DFT results

DFT (PBEsol) run on Nb2O5 (niobium oxide) in #10 finished: formation enthalpy = -2.69 eV/atom; vs measured: formation enthalpy -454 kcal/mol (high-temperature form, 298 K)
MACE-MPA-0+D3(BJ) (machine-learned potential) run on Hf2GeSiO8 in #119 finished: formation enthalpy = -3.13 eV/atom
PBE+U run on CaMn3Si4O12 in Im-3 finished: formation enthalpy = -2.72 eV/atom
r2SCAN meta-GGA run on intermetallic NiAgCu2 in #10 (remark: doubtful: it includes the strain energy of another functional's geometry) finished: formation enthalpy = 0.18 eV/atom